Computed values

La6IrTe2 [P-62m, hexagonal] was studied in vdW-DF2, where its formation energy equals -0.88 eV per atom.